[strained cells' levels (r²SCAN, without spin-orbit coupling)] Bi2TeS2 (space group R-3m, no. 166), temperature: 600, bands: hse06, carriers: electrons, doping: 19: electron deformation potential = 3.1 eV
[strained cells' levels (r²SCAN, without spin-orbit coupling)] InAsSe (space group Pnma, no. 62): electron deformation potential = 3.2 eV
[strained cells' levels (r²SCAN, without spin-orbit coupling)] Ga4GeSb2Te (space group I-42m, no. 121): electron deformation potential = 5.3 eV
[strained cells' levels (r²SCAN, without spin-orbit coupling)] ZnAlSbTe (space group R3m): electron deformation potential = 3.5 eV
[strained cells' levels (r²SCAN, without spin-orbit coupling)] As2Te2S (space group R-3m, no. 166): electron deformation potential = 4.9 eV
[strained cells' levels (r²SCAN, without spin-orbit coupling)] kesterite Cu2ZnGeS4 (space group I-4, no. 82): electron deformation potential = 6.3 eV
[strained cells' levels (r²SCAN, without spin-orbit coupling)] YCuS2 (space group Pnma, no. 62): electron deformation potential = 1.0 eV
[strained cells' levels (r²SCAN, without spin-orbit coupling)] Ag2CdSiTeS3 (space group Cm, no. 8): electron deformation potential = 4.6 eV
[strained cells' levels (r²SCAN, without spin-orbit coupling)] Cu2MgGeSe4 (space group I-42m, no. 121): electron deformation potential = 5.0 eV
[strained cells' levels (r²SCAN, without spin-orbit coupling)] zircon-type YAsO4 (space group I41/amd): electron deformation potential = 4.5 eV
[strained cells' levels (r²SCAN, without spin-orbit coupling)] BaHfN2 (space group P4/nmm, no. 129): electron deformation potential = 3.0 eV
[strained cells' levels (r²SCAN, without spin-orbit coupling)] BiGaSe3 (space group P21/m): electron deformation potential = 2.5 eV
[strained cells' levels (r²SCAN, without spin-orbit coupling)] Cd3TeS2 (space group Fdd2, no. 43): electron deformation potential = 4.2 eV
[strained cells' levels (r²SCAN, without spin-orbit coupling)] Nb2Te9 (space group P-1, no. 2): electron deformation potential = 1.3 eV
[strained cells' levels (r²SCAN, without spin-orbit coupling)] ordered CdTe0.5Se0.5 (space group P-4m2, no. 115), temperature: 300, bands: hse06, carriers: electrons, doping: 19: electron deformation potential = 4.1 eV
[strained cells' levels (r²SCAN, without spin-orbit coupling)] Zn2GeSiN4 (space group P21, no. 4): electron deformation potential = 7.0 eV
[strained cells' levels (r²SCAN, without spin-orbit coupling)] LaBi3Te6 (space group P21/m): electron deformation potential = 1.1 eV
[strained cells' levels (r²SCAN, without spin-orbit coupling)] Ba3ThTe7 (space group Imm2, no. 44): electron deformation potential = 4.2 eV
[strained cells' levels (r²SCAN, without spin-orbit coupling)] Cu2Ga2Te3Se (space group C2, no. 5): electron deformation potential = 6.7 eV
[strained cells' levels (r²SCAN, without spin-orbit coupling)] CuPt-ordered GaAs0.5P0.5 (space group R3m, no. 160): electron deformation potential = 3.8 eV
[strained cells' levels (r²SCAN, without spin-orbit coupling)] ordered Mg0.125Cd0.875O (space group P3m1, no. 156): electron deformation potential = 1.2 eV
[strained cells' levels (r²SCAN, without spin-orbit coupling)] AgBi2Se3Cl (space group P21/m, no. 11): electron deformation potential = 1.8 eV
[strained cells' levels (r²SCAN, without spin-orbit coupling)] Si3As4 (space group P-43m, no. 215): electron deformation potential = 2.0 eV
[strained cells' levels (r²SCAN, without spin-orbit coupling)] In3AsSe6 (space group P-1, no. 2): electron deformation potential = 1.1 eV
[strained cells' levels (r²SCAN, without spin-orbit coupling)] AgGaTeSe (space group I212121, no. 24): electron deformation potential = 5.5 eV
[strained cells' levels (r²SCAN, without spin-orbit coupling)] SrBiO3 (space group R3, no. 146): electron deformation potential = 4.0 eV
[strained cells' levels (r²SCAN, without spin-orbit coupling)] BiGa2Se4 (space group P4/nnc, no. 126): electron deformation potential = 1.3 eV
[strained cells' levels (r²SCAN, without spin-orbit coupling)] ThGeO4 (space group I41/amd): electron deformation potential = 4.7 eV
[strained cells' levels (r²SCAN, without spin-orbit coupling)] CaGa4O7 (space group C2/c, no. 15): electron deformation potential = 3.2 eV
[strained cells' levels (r²SCAN, without spin-orbit coupling)] Cu2Ga2Te3S (space group C2, no. 5): electron deformation potential = 6.4 eV
[strained cells' levels (r²SCAN, without spin-orbit coupling)] Bi2OSe2 (space group P4/nmm, no. 129): electron deformation potential = 5.4 eV
[strained cells' levels (r²SCAN, without spin-orbit coupling)] In2Te2S (space group Cc, no. 9), temperature: 600, bands: hse06, carriers: electrons, doping: 19: electron deformation potential = 2.1 eV